Computed values

Q: What does r²SCAN give for cubic NaTaF6 in No. 225 (remark: doubtful)?
A: The electron effective mass m* is 7.28 m0.

Task: estimate the optB86b-vdW result for Al4SnAs2Se in I-42m.
Answer: electron effective mass m* 0.13 m0

Task: estimate the GGA-PBEsol result for rhombohedral Pb3CdSe2Te2 in No. 160.
Answer: electron effective mass m* 0.47 m0

Q: What does GGA-PBEsol give for Pb3Ge3S2Se2Te2 in Cm (remark: doubtful)?
A: The electron effective mass m* is 0.16 m0.

Task: estimate the r²SCAN result for K2Li2Cd2Se3S in C2.
Answer: electron effective mass m* 0.23 m0

Q: What does r²SCAN give for monoclinic MgZn2CdTe4 in No. 6?
A: The electron effective mass m* is 0.13 m0.

Task: estimate the HSE result for tetragonal Ga4PAsSb2 in No. 115.
Answer: electron effective mass m* 0.06 m0

Q: What does AM05 give for rhombohedral Mg4SSe2Te in No. 160?
A: The electron effective mass m* is 0.21 m0.